PBEsol run on In2Al3P2Sb3 (space group No. 160), at 1 GPa finished: mean atomic volume = 27.0 A^3/atom
HSE06 run on ordered Sc0.5Ga0.5N (space group No. 38), on the lattice of ScInN2 finished: calculated minimum direct energy gap = 1.127 eV
PET-OMat-S (machine-learned potential) run on TaWZr2C4 (space group Pmm2) finished: formation energy = -0.13 eV atom⁻¹
CHGNet 0.3.0 (machine-learned potential) run on V2Ni2PtPd (space group No. 25), -0.5% biaxial strain in the (100) plane finished: mean atomic volume = 13.1 A^3/atom